Simulation summary

Zn diffusing along the (20-21)[1-210] STGB of hcp Ru
functional: RPBE
remark: the same calculation in r2SCAN missed its lab check
migration barrier of the pair of substitutional Zn and a vacancy on Ru sites (along [1-210]): 1.29 eV
migration barrier of the pair of substitutional Zn and a vacancy on Ru sites (along [10-1-4]): 2.63 eV